Simulation summary

N on O's site near the interface of amorphous SiO2 on β-Ga2O3(-201) (3.1 Å from interface 1 on the β-Ga2O3 side) was studied in r²SCAN (remark: one site in one model; shallow levels aren't counted), where its thermodynamically stable charge state with Fermi level at the valence band edge of β-Ga2O3 equals 1 e and its stable charge state at EF = CBM of β-Ga2O3 equals -1 e.

interstitial O near the interface of amorphous Al2O3 on β-Ga2O3(-201) (3.3 Å into the amorphous Al2O3 from interface 1, bonded to 3 Al at charge +2, bonded to 3 Al + 1 Ga at charge -2) was studied in r²SCAN (remark: one site in one model; shallow levels aren't counted; probably a metastable form; the defect moves or rebonds away from this site; its depth differs with its charge), where its thermodynamically stable charge state with Fermi level at the valence band edge of β-Ga2O3 equals 1 e and its stable charge state at EF = CBM of β-Ga2O3 equals -2 e.